Simulation summary

| Formula | Symmetry | Theory | Bulk modulus K [GPa] |
|---|---|---|---|
| TaRu | P4/mmm | r²SCAN | 270 |